DFT results

substitutional carbon (C_O) near the interface in an amorphous Al<sub>2</sub>O<sub>3</sub>-on-InGaZn<sub>4</sub>O<sub>7</sub> stack, both layers amorphous, 6.6 Å into the a-InGaZn<sub>4</sub>O<sub>7</sub> from interface 1
functional: r2SCAN
remark: one site in one model; one charge is only metastable; includes a wider rearrangement of the stack; the same calculation in HSE06 missed its lab check
(+2/+1) charge transition level above the VBM of amorphous InGaZn<sub>4</sub>O<sub>7</sub>: 2.61 eV

the gas-phase dissociation Ge(hmds)(OH) → Ge(OH) + hmds, hmds: bis(trimethylsilyl)amido
functional: B2GP-PLYP-D3(BJ)//ωB97X-D3(BJ)
remark: not checked against measurements
D_0: 4.08 eV